First-principles data

Q: What does r²SCAN+rVV10 give for C$_{8}$H$_{6}$FNO (P2$_{1}$)?
A: The field gradient Vzz (O) is -14.1 ×10²¹ V/m², the field gradient's asymmetry (O) is 0.41, the quadrupole coupling size (O) is 8.71 MHz, the highest NQR line (O) is 2.53 MHz, the field gradient Vzz (N) is -6.11 ×10²¹ V/m² and the field gradient's asymmetry (N) is 0.33.

Q: What does DFT (r2SCAN) give for MoO$_{3}$ (P6$_{3}$)?
A: The field gradient Vzz (Mo) is -0.24 ×10²¹ V/m², the field gradient's asymmetry (Mo) is 0.00, the quadrupole coupling size (Mo) is 0.127 MHz, the highest NQR line (Mo) is 0.038 MHz, the field gradient Vzz (O) is 3.03 ×10²¹ V/m² and the field gradient's asymmetry (O) is 0.29.

Q: What does DFT (r2SCAN) give for SnV2O6 (C2/m)?
A: The field gradient Vzz (Sn) is 11.0 ×10²¹ V/m², the field gradient's asymmetry (Sn) is 0.37, the field gradient Vzz (V) is -5.49 ×10²¹ V/m², the field gradient's asymmetry (V) is 0.97, the quadrupole coupling size (V) is 6.91 MHz and the highest NQR line (V) is 1.33 MHz.

Task: estimate the DFT (r2SCAN) result for TiGaSr$_{2}$S$_{5}$ (Cmc2$_{1}$).
Answer: field gradient Vzz (Ga) -4.64 ×10²¹ V/m², field gradient's asymmetry (Ga) 0.72, quadrupole coupling size (Ga) 19.2 MHz, highest NQR line (Ga) 10.4 MHz, field gradient Vzz (Ti) 6.34 ×10²¹ V/m² and field gradient's asymmetry (Ti) 0.17

Q: What does r²SCAN+rVV10 give for BaAuBi3 (Pmn21)?
A: The field gradient Vzz (Ba) is 6.26 ×10²¹ V/m², the field gradient's asymmetry (Ba) is 0.36, the quadrupole coupling size (Ba) is 35.7 MHz and the highest NQR line (Ba) is 18.2 MHz.

Q: What does r²SCAN+U give for WVZn$_{2}$O$_{6}$ (P2$_{1}$/c)?
A: The field gradient Vzz (Zn) is -4.83 ×10²¹ V/m², the field gradient's asymmetry (Zn) is 0.25, the quadrupole coupling size (Zn) is 14.2 MHz, the highest NQR line (Zn) is 4.22 MHz, the field gradient Vzz (V) is 5.92 ×10²¹ V/m² and the field gradient's asymmetry (V) is 0.81.

Task: estimate the DFT (r2SCAN) result for MoV$_{2}$Ti$_{4}$ (R$\bar{3}$m).
Answer: field gradient Vzz (V) -1.06 ×10²¹ V/m², field gradient's asymmetry (V) 0.00, quadrupole coupling size (V) 1.34 MHz, highest NQR line (V) 0.287 MHz, field gradient Vzz (Mo) -8.11 ×10²¹ V/m² and field gradient's asymmetry (Mo) 0.00

Task: estimate the DFT (r2SCAN) result for La3PdGe3 (Imm2).
Answer: field gradient Vzz (Pd) 18.7 ×10²¹ V/m², field gradient's asymmetry (Pd) 0.14, quadrupole coupling size (Pd) 298 MHz and highest NQR line (Pd) 89.0 MHz

Q: What does r²SCAN+U give for Fe$_{3}$RbP$_{3}$O$_{8}$F$_{6}$ (C2/c)?
A: The field gradient Vzz (Rb) is -4.25 ×10²¹ V/m², the field gradient's asymmetry (Rb) is 0.37, the quadrupole coupling size (Rb) is 13.7 MHz and the highest NQR line (Rb) is 7.03 MHz.

Task: estimate the DFT (r2SCAN) result for OsLaSi$_{3}$ (I4mm).
Answer: field gradient Vzz (La) 2.47 ×10²¹ V/m², field gradient's asymmetry (La) 0.00, quadrupole coupling size (La) 12.3 MHz and highest NQR line (La) 2.64 MHz

Task: estimate the DFT (r2SCAN) result for PtRh$_{2}$Sc$_{4}$ (R$\bar{3}$m).
Answer: field gradient Vzz (Rh) -2.15 ×10²¹ V/m² and field gradient's asymmetry (Rh) 0.00

Task: estimate the r²SCAN+U result for MoVSr$_{2}$O$_{6}$ (Pmmm).
Answer: field gradient Vzz (Sr) -2.09 ×10²¹ V/m², field gradient's asymmetry (Sr) 0.58, quadrupole coupling size (Sr) 15.4 MHz and highest NQR line (Sr) 2.50 MHz